With r²SCAN+SOC, we obtain for the (1 1 0) facet of Zr₃Mn₂Zn [#123] (4.5 Å slab) a mean density of states in a window of roughly ±0.2 eV centred on EF of 0.797 states/eV per atom, a largest atomic spin magnetic moment of 2.936 μB and a highest atom-resolved orbital moment mL in absolute value of 0.018 μB. With DFT (PBEsol), we obtain for the (1 0 0) facet of Co₂Pd₂Ni₃ [#44] (5.1 Å slab) a mean density of states in a window of roughly ±0.2 eV centred on EF of 1.462 states/eV per atom, a degree of spin polarisation around EF of -79.82 % and a largest atomic spin magnetic moment of 2.075 μB. Calculations on PdNi₂P [#63] with MVS yield a mean density of states in a window of roughly ±0.2 eV centred on EF of 0.439 states/eV per atom. With DFT (PBEsol), we obtain for the (1 0 0) facet of MgYSc [#129] (5.0 Å slab) a mean density of states in a window of roughly ±0.2 eV centred on EF of 1.724 states/eV per atom.